First-principles data

| formula | theory | most stable charge state for EF at midgap [e] |
|---|---|---|
| single S adatom on 4% biaxially tensile-strained freestanding monolayer 2H-WS₂ | rev-vdW-DF2 | 0.00 |
| Zr substituting for Mo in free-standing monolayer 2H-MoS₂ | r2SCAN+rVV10 | -1 |